Computed values

## Ba2CrHO3 [#71]
r2SCAN shifted to the HSE06 gap results
calculated onset–gap separation (E_onset − E_gap): 0.73 eV
energy at which direct absorption first reaches 10 per micrometre: 3.27 eV
direct absorption coefficient at 589 nm: 0.00 per μm
ideal solar cell efficiency for a 0.5 μm thick absorber with direct absorption only: 2.4 %

## Li2PaMoO6 [P-1]
DFT-HSE06 results
calculated band gap: 1.62 eV